Calculated properties

| crystal | system | functional | remark | d_avg of the bonds involved in the stretching mode [Å] |
|---|---|---|---|---|
| alpha-cristobalite SiO2 (101) surface carrying 4.9 × 10¹⁴ single silanols/cm² | band of the Si-O stretch of O bonded to Hf and Si (mixed with the symmetric Hf-O stretch of O bonded to Hf and Si; the higher in wavenumber of 2 such; one mode per cell) at the reacting site after the step Hf-O-H* + SiH3(NiPr2) → Hf-O-SiH3* + HNiPr2 (earlier: HfCl4 binds at O-H and loses Cl as HCl, then H2O replaces the grafted group's Cl with OH, releasing HCl (three times)), 1.6 nm² surface cell | rev-vdW-DF2 | the product may have lower forms | 1.637 |